Simulation summary

With constrained RPA (on r2SCAN's bands without spin), we obtain for Ca6NbO8 (Fm-3m) (bands: r2scan) a cRPA Hubbard U for the frontier d bands of 3.0 eV, a J_H (cRPA, frontier d bands) of 0.23 eV, a cRPA U/W ratio of the frontier d bands of 4.01 and a ratio (cost of electron transfer between two ions)/(orbital broadening by hopping) of 3.47.